Calculated properties

a-InGaZnO4 obtained at a quenching rate of 3 K ps⁻¹, O atom (bonded to 1 In, 1 Ga and 1 Zn at 1.83 to 2.10 Å) (the lower in coupling of 2 such), defect-free, melt-quenched sample 1
functional: HSE06 on r2SCAN geometries
remark: such values missed their lab check; a learned potential made the glass
quadrupole coupling C_Q of ¹⁷O: 4.96 MHz

amorphous indium gallium zinc oxide with an atomic ratio of In:Ga:Zn = 2:1:1, O atom (bonded to 2 In and 2 Zn; 3.48 Å from the defect) at interstitial H (charge -1; as H on metal; nearest metals Zn at 1.7 Å, In at 1.9 Å, In at 2.6 Å, Zn at 2.7 Å and In at 3.0 Å)
functional: LAK on r2SCAN geometries
remark: such values missed their lab check; a learned potential made the glass; usually not the lowest form at this charge
quadrupole coupling C_Q of ¹⁷O: -1.84 MHz

amorphous indium gallium zinc oxide with an atomic ratio of In:Ga:Zn = 4:1:1, O atom (bonded to 4 In at 2.17 to 2.53 Å), defect-free, melt-quenched sample 1
functional: DFT (r2SCAN)
remark: such values missed their lab check; a learned potential made the glass
quadrupole coupling C_Q of ¹⁷O: 5.53 MHz
field-gradient asymmetry η: 0.18

amorphous In-Ga-Zn oxide (In:Ga:Zn = 1:1:2), O atom (bonded to 1 In and 3 Zn at 1.90 to 2.24 Å), defect-free, quenched sample 4
functional: HSE06 on r2SCAN geometries
remark: such values missed their lab check; a learned potential made the glass
quadrupole coupling C_Q of ¹⁷O: 3.45 MHz